First-principles data

Within LDA, LiCdAlTe3 [Cm] (remark: doubtful) is found to have a harmonic mean of the directional hole effective masses of 0.369 mₑ.

TaVMo [Imma] (+1.2% shear strain between [010] and [001]) was studied in r2SCAN, where its mean nearest-neighbour (NN) spacing equals 2.701 Å, its shortest Mo–X distance (X in the first shell) equals 2.553 Å and its d_max from Mo to its first coordination shell equals 2.575 Å.

Within PBEsol, Ti5Co4Al [P4/mmm] (-3% biaxial strain in the (110) plane) is found to have an ε_⊥ (normal to the (110) plane) of 3.261 %.

Within PBEsol, AgSbS2 [I41/amd, tetragonal] is found to have an E − E(C2/c) of 31.35 meV/atom.

Within PBEsol, NaHgTe [C2/m, monoclinic] (remark: without LO-TO splitting) is found to have an ω_max(Γ) of 192 cm-1.

Co4IrAl5 [P4/mmm] was studied in MACE-MPA-0 (machine-learned potential), where its shear modulus (VRH average) equals 115.1 GPa, its Young's modulus E in the Hill approximation equals 289.7 GPa, its elastic modulus C11 equals 330.5 GPa, its elastic modulus C12 equals 131.2 GPa, its elastic modulus C13 equals 142.8 GPa and its elastic modulus C33 equals 309.0 GPa.

SnWS3Se [R3m] was studied in r2SCAN (remark: doubtful: it includes the strain energy of another functional's geometry), where its E_f equals -0.40 eV/atom.

Within WC, NbW2Mo4 [I4mm] is found to have a calculated E_g of 0.00 eV.

C3H6N6O5 [P21/c, monoclinic] was studied in MACE-MPA-0+D3(BJ) (machine-learned potential), where its frequency of the lowest Γ-point optical mode (negative values denote imaginary frequencies) equals 32.61 cm-1.

TiSn2S4Se2 [P-3m1, trigonal] was studied in rev-vdW-DF2, where its volume per atom equals 22.8 Å³ per atom.

Ru2As2TeSe [P-1, triclinic] was studied in revM11, where its calculated direct gap E_g,dir equals 6.331 eV.

HfTiO4 [P4/nmm, tetragonal] was studied in LAK, where its electron effective mass m* equals 1.48 mₑ.